Simulation summary

| formula | case | theory | remark | result |
|---|---|---|---|---|
| amorphous indium gallium zinc oxide with an atomic ratio of In:Ga:Zn = 3:2:1 | O atom (bonded to 3 In and 1 Ga; 3.32 Å from the defect) at an O vacancy (charge 0; the missing O was bonded to 2 In and 1 Ga; nearest metals In at 1.8 Å, In at 2.3 Å, Ga at 2.6 Å, Ga at 3.0 Å and Ga at 3.3 Å) | LAK on r²SCAN geometries | such values missed their lab check; a learned potential made the glass; it may ionize in a larger cell | nuclear quadrupole coupling constant C_Q of ¹⁷O -3.26 MHz |
| a-In-Zn-O (cation ratio In:Zn = 1:1) | O atom (bonded to 3 In and 1 Zn at 2.03 to 2.23 Å), defect-free, quenched sample 1 | LAK on r²SCAN geometries | such values missed their lab check; a learned potential made the glass | nuclear quadrupole coupling constant C_Q of ¹⁷O 3.02 MHz |
| reduced-density amorphous InGaZnO4 (ρ = 5.53 g cm⁻³) | O atom (bonded to 2 In and 1 Zn; 2.67 Å from the defect) at an O vacancy holding one H (charge +1; as H on metal; the missing O was bonded to 1 In and 2 Ga; nearest metals Ga at 1.8 Å, Ga at 1.8 Å, In at 2.2 Å, Zn at 3.4 Å and In at 3.4 Å) | HSE06 on r²SCAN geometries | such values missed their lab check; a learned potential made the glass | nuclear quadrupole coupling constant C_Q of ¹⁷O -5.08 MHz |
| a-In-Zn-O (cation ratio In:Zn = 1:2) | O atom (bonded to 2 In and 2 Zn at 1.99 to 2.23 Å) (the higher in coupling of 2 such), defect-free, quenched sample 1 | r²SCAN with semicore states | such values missed their lab check; a learned potential made the glass | nuclear quadrupole coupling constant C_Q of ¹⁷O 2.57 MHz |
| amorphous indium gallium zinc oxide with an atomic ratio of In:Ga:Zn = 4:2:3 | O atom (bonded to 2 In and 2 Zn at 1.98 to 2.25 Å), defect-free, quenched sample 6 | LAK on r²SCAN geometries | such values missed their lab check; a learned potential made the glass | nuclear quadrupole coupling constant C_Q of ¹⁷O 2.26 MHz |
| non-crystalline Ga2O3 | O atom (bonded to 3 Ga; 3.90 Å from the defect) at an O vacancy (charge +2; the missing O was bonded to 3 Ga; nearest metals Ga at 2.3 Å, Ga at 2.4 Å, Ga at 2.7 Å, Ga at 3.0 Å and Ga at 3.3 Å) | HSE06 on r²SCAN geometries | such values missed their lab check; a learned potential made the glass | nuclear quadrupole coupling constant C_Q of ¹⁷O -5.90 MHz |
| amorphous indium gallium zinc oxide with an atomic ratio of In:Ga:Zn = 1:1:2 | O atom (bonded to 1 In, 1 Ga and 2 Zn at 1.86 to 2.24 Å), defect-free, quenched sample 5 | LAK on r²SCAN geometries | such values missed their lab check; a learned potential made the glass | nuclear quadrupole coupling constant C_Q of ¹⁷O 3.25 MHz |
| amorphous indium gallium zinc oxide with an atomic ratio of In:Ga:Zn = 1:3:2 | O atom (bonded to 2 Ga and 1 Zn; 3.22 Å from the defect) at an O vacancy (charge +2; the missing O was bonded to 3 Ga; nearest metals Ga at 1.7 Å, Ga at 1.9 Å, Zn at 3.1 Å, Zn at 3.3 Å and Ga at 3.4 Å) | LAK on r²SCAN geometries | such values missed their lab check; a learned potential made the glass; includes a lasting rearrangement of the glass | nuclear quadrupole coupling constant C_Q of ¹⁷O 3.67 MHz |
| amorphous In-Ga-Zn oxide (In:Ga:Zn = 5:1:3) | O atom (bonded to 3 In and 1 Ga; 3.71 Å from the defect) at interstitial H (charge -1; as a hydroxyl; nearest metals Ga at 2.4 Å, Ga at 2.6 Å, Zn at 2.6 Å, In at 2.7 Å and In at 2.8 Å) | LAK on r²SCAN geometries | such values missed their lab check; a learned potential made the glass; it may ionize in a larger cell; metals trap two of the electrons, and in HSE06 such forms are almost never as stable as charge +1; includes a lasting rearrangement of the glass | nuclear quadrupole coupling constant C_Q of ¹⁷O 2.17 MHz |
| a-In-Ga-O (cation ratio In:Ga = 1:5) | O atom (bonded to 1 In and 2 Ga; 3.63 Å from the defect) at interstitial H (charge -1; as a hydroxyl; nearest metals Ga at 2.3 Å, Ga at 2.4 Å, In at 2.6 Å, Ga at 2.8 Å and Ga at 3.0 Å) | r²SCAN | such values missed their lab check; a learned potential made the glass; metals trap two of the electrons, and in HSE06 such forms are almost never as stable as charge +1 | nuclear quadrupole coupling constant C_Q of ¹⁷O 6.32 MHz; η_Q 0.53 |
| a-Ga-Zn-O (cation ratio Ga:Zn = 1:5) | O atom (neighbours Zn at 1.91 Å (which has 3 O), Zn at 1.94 Å (3 O), Zn at 1.95 Å (5 O), Zn at 1.95 Å (4 O); 2.49 Å from the defect) at an O vacancy holding one H (charge -1; as H on metal; the missing O was bonded to 4 Zn; nearest metals Zn at 1.4 Å, Zn at 1.6 Å, Zn at 1.8 Å, Zn at 2.2 Å and Zn at 3.6 Å) | HSE06 on r²SCAN geometries | such values missed their lab check; a learned potential made the glass; metals trap two of the electrons, and in HSE06 such forms are almost never as stable as charge +1; the sign means little, as η is near 1 | nuclear quadrupole coupling constant C_Q of ¹⁷O -1.09 MHz; η_Q 0.60 |
| a-In-Ga-O (cation ratio In:Ga = 1:1) | O atom (bonded to 2 In and 2 Ga; 2.73 Å from the defect) at an O vacancy holding two H (charge 0; as two H on metals; the missing O was bonded to 1 In and 2 Ga; nearest metals Ga at 1.8 Å, In at 2.1 Å, Ga at 2.9 Å, Ga at 3.0 Å and Ga at 3.3 Å) | HSE06 on r²SCAN geometries | such values missed their lab check; a learned potential made the glass; includes a lasting rearrangement of the glass | nuclear quadrupole coupling constant C_Q of ¹⁷O -2.72 MHz |
| amorphous indium gallium zinc oxide with an atomic ratio of In:Ga:Zn = 1:3:6 | O atom (bonded to 2 Ga and 1 Zn; 3.85 Å from the defect) at an O vacancy (charge 0; the missing O was bonded to 1 Ga and 3 Zn; nearest metals Zn at 1.5 Å, Ga at 1.5 Å, Zn at 2.0 Å, Zn at 2.3 Å and Zn at 3.4 Å) | LAK on r²SCAN geometries | such values missed their lab check; a learned potential made the glass | nuclear quadrupole coupling constant C_Q of ¹⁷O 4.54 MHz |
| a-In-Zn-O (cation ratio In:Zn = 1:3) | O atom (bonded to 1 In and 4 Zn; to 1 In and 3 Zn without the defect; 3.08 Å from the defect) at an O vacancy holding one H (charge +1; as H on metal; the missing O was bonded to 2 In and 2 Zn; nearest metals In at 2.1 Å, Zn at 2.2 Å, In at 2.5 Å, Zn at 2.7 Å and Zn at 2.7 Å) | r²SCAN | such values missed their lab check; a learned potential made the glass | nuclear quadrupole coupling constant C_Q of ¹⁷O -2.64 MHz; η_Q 0.84 |
| amorphous indium gallium zinc oxide with an atomic ratio of In:Ga:Zn = 2:2:1 | O atom (bonded to 1 In, 1 Ga and 1 Zn at 1.85 to 2.01 Å), defect-free, quenched sample 7 | r²SCAN with semicore states | such values missed their lab check; a learned potential made the glass | nuclear quadrupole coupling constant C_Q of ¹⁷O 4.94 MHz |
| amorphous indium gallium zinc oxide with an atomic ratio of In:Ga:Zn = 3:1:2 | O atom (bonded to 3 In and 1 Zn; 3.65 Å from the defect) at an O vacancy (charge +2; the missing O was bonded to 1 In and 2 Zn; nearest metals Zn at 2.2 Å, In at 2.6 Å, Zn at 2.9 Å, Zn at 3.2 Å and In at 3.2 Å) | HSE06 on r²SCAN geometries | such values missed their lab check; a learned potential made the glass | nuclear quadrupole coupling constant C_Q of ¹⁷O 2.70 MHz |